Calculated properties

## orthorhombic MoPd7 in Fmmm, point defect Zn_Pd (next to 2 Mo and 10 Pd), 1 in 28
r2SCAN+SOC results
N(E) within ~0.4 eV of EF: 0.891 states/eV per atom

## trigonal V2SnO6(11-20) surface in P-31m, 4.9 Å film
r²SCAN results
E_vac − E_VBM: 6.87 eV

## tetragonal MgCd4S5 in I-4, point defect Te_S (next to 3 Cd and 1 Mg), 20% Te
HSE results
calculated maximum bandgap in the neighbourhood of the Fermi energy: 2.241 eV
calculated energy separation between the highest filled and lowest empty states: 2.241 eV

## ZrSe3 in P21/m, Ir substituting for Se (site 3 of 3), 1 in 24
HSE03 results
total spin moment ms of the cell: 1 Bohr magnetons
maximum site-projected spin moment: 0.869 Bohr magnetons

## monoclinic Ba2MgB2S6(100) surface in C2/m, 5.0 Å film
r²SCAN results
calculated Eg: 2.55 eV

## trigonal Sr2MgS3 in P-3m1
PET-OMat-S (machine-learned potential) results
G_Hill: 29.47 GPa
isotropic Young's modulus in the Voigt–Reuss–Hill (VRH) scheme: 74.87 GPa
C11: 86.69 GPa
C12: 39.14 GPa
C13: 34.82 GPa
C33: 97.90 GPa

## orthorhombic YFe6Ga6 in Immm, neutral point defect Vac_Fe (site 2 of 2), 26-atom cell
GGA-PBEsol results
average outward relaxation of the first-neighbor shell around the defect: -0.016 Å
maximum displacement of a host atom from its unrelaxed position: 0.081 Å

## YB2C2 in I4/mcm, (101) surface, 6.4 Å film
GGA-PBEsol results
N(E) within ~0.2 eV of EF: 0.311 states/eV per atom

## monoclinic Hf2PtGa2(001) surface in C2/m, 8.6 Å film
r²SCAN results
calculated Eg: 0.00 eV

## monoclinic Zr3Nb2N5 in C2/m
vdW-DF-C09 results
remark: doubtful: it includes the strain energy of another functional's geometry
formation energy from the elements: -1.94 eV per atom

## WMoSi2C4 in P3m1, (11-20) surface, 4.6 Å film
MACE-MPA-0 (machine-learned potential) results
surface formation energy: 2.22 J/m2

## Ti2CSb in P63/mmc, (10-10) surface, 8.3 Å film
r²SCAN results
nearest-neighbor distance averaged over all atoms: 2.277 Å
slab thickness between the outermost nuclei: 7.628 Å
minimum distance between any two atoms: 2.029 Å

## trigonal In2Ga2N3As(11-20) surface in P3m1, 5.3 Å film
HSE results
remark: doubtful: it includes the strain energy of another functional's geometry
surface formation energy: 0.87 J/m2

## hexagonal La5Sn3Cl in P6_3/mcm
HISS results
remark: doubtful: the average over energy may be far from the value at the Fermi level itself, and can even change the other way
N(E) within ~0.4 eV of EF: 0.607 states/eV per atom

## trigonal HfZrCS in P-3m1, neutral point defect Vac_C (next to 6 Hf), 32-atom cell, from the pure elements
r2SCAN+SOC results
remark: doubtful: it includes the strain energy of another functional's geometry
formation energy: 3.63 eV

## rhombohedral BaCa6(10-10) surface in R-3, 4.7 Å film
r²SCAN results
remark: doubtful: it includes the strain energy of another functional's geometry
surface formation energy: 0.50 J/m2

## triclinic AuAsTe(100) surface in P-1, 11.8 Å film
GGA-PBEsol results
work function φ: 4.76 eV

## Zr2SSe3 in Pmn21
PET-OMAD-S+D3(BJ) (machine-learned potential) results
cell volume per atom: 22.5 Å^3/atom

## trigonal Hf3Pt2S3Se7 in P3m1
rev-vdW-DF2 results
remark: doubtful: the average over energy may be far from the value at the Fermi level itself, and can even change the other way
N(E) within ~0.4 eV of EF: 0.145 states/eV per atom

## rhombohedral ZrSn2Se6 in R-3, freestanding sheet, 1 layer
rVV10 results
E_vac − E_VBM: 6.20 eV

## orthorhombic RhIrPt2 in F222
HSE results
cell volume per atom: 14.4 Å^3/atom

## tetragonal americium oxychloride(100) surface in P4/nmm, 3.9 Å film
PBEsol+U results
remark: doubtful: the result may have an error that comes from the set-up or the analysis
maximum site-projected spin moment: 5.198 Bohr magnetons

## V2Al3 in P4132, (110) surface, 9.4 Å film
MVS results
work function φ: 4.31 eV

## CoC4N2H4Cl2, freestanding sheet
GGA-PBEsol results
remark: doubtful
E_vac − E_VBM: 4.16 eV